(0001) face of β-Si3N4 bearing 6.0 NH2 and 6.0 NH per 100 Å², reaction N-H* + SiH2(NHtBu)2 → N-SiH(NHtBu)2* + H2 (first ligand exchange), A_cell = 1.50 nm² by r²SCAN+rVV10 => new Si-N bond length in the product 1.73 Å